DFT results

formula  symmetry  system  theory  E_strained − E_unstrained [meV per atom]  average in-plane normal stress (+ tensile, − compressive) [GPa]
orthorhombic ordered YFe2Si1.5Ge0.5  Amm2  under biaxial strain of +2.4% in the (001) plane  PET-OMat-S (machine-learned potential)  11.46  5.023